cubic LiF(100)/tetragonal ZnCN$_2$(100) by r2SCAN+rVV10 => interface separation energy 0.383 J/m², shortest nearest-neighbour distance across the interface 2.05 Å, interface dipole potential -0.938 eV